Simulation summary

SnBeS2 (Cm), 2D sheet, 4 monolayers
functional: HSE06@PBE
theoretical smallest direct gap: 2.868 eV

SnO2 (P3121)
functional: r2SCAN
theoretical band gap: 2.32 eV
experiment: SnO2 (P42/mnm): band gap 3.5 eV (approximate)

Pt4Te5S3 (P3m1)
functional: r2SCAN+D3(BJ)
volume: 22.3 Å³ per atom

Al4NAs2Sb (Pmm2), P-for-As substitution (site 1 of 2), substituted fraction x = 1/8
functional: LDA
density of states within about 0.4 eV of the Fermi level: 0.097 states/eV per atom

Hf6ZrTiN8 (Cm)
functional: vdW-DF-cx
remark: doubtful: it includes the strain energy of another functional's geometry
energy of formation: -1.94 eV per atom

TiWCo6 (P4/mmm), Hf substituting for Ti, 1 in 4
functional: PBE
lattice constant a: 5.080 Å
lattice constant c: 3.601 Å
mean distance from the doped site to its 12 nearest neighbours: 2.595 Å
change in volume per atom: 1.276 %

orthorhombic CoTe2 (Pnnm), (001) surface, 3.9 Å film
functional: PBE
work function: 4.63 eV

1T-SnSe2 (P-3m1)
functional: LDA (VWN)
theoretical gap between filled and empty levels: 0.162 eV

HfZrTiN3 (010) surface (Imm2), 4.4 Å thick film
functional: PBEsol
work function: 2.66 eV

Li2MnO2 (0001) surface (P-3m1), 10.5 Å thick film
functional: PBEsol
surface energy: 0.47 J/m²

Al2O3 (Pbcn)
functional: HSE06@PBE
theoretical band gap: 7.14 eV
experiment: Al2O3 (α (sapphire), R-3c): band gap 8.8 eV

TaTe2, 2D sheet
functional: r2SCAN
remark: doubtful
density of states within about 0.4 eV of the Fermi level: 0.525 states/eV per atom

hcp Zn (10-10) surface (P63/mmc), 13.8 Å thick film
functional: PBE
density of states within about 0.4 eV of the Fermi level: 0.267 states/eV per atom

TaMo (Cmmm), (100) surface, 9.6 Å film
functional: PBEsol
surface energy: 3.56 J/m²

Co, (111) film, about 8 Å thick, with Ni for the outermost Co
functional: LDA
density of states within about 0.2 eV of the Fermi level: 1.451 states/eV per atom
spin polarisation near the Fermi level: -76.23 %
largest spin moment on one atom: 1.666 μB

MoCoAl10 (R-3), Zn-for-Al substitution (next to 9 Al and 3 Co), Zn doping level: 10%
functional: r2SCAN
density of states within about 0.4 eV of the Fermi level: 0.325 states/eV per atom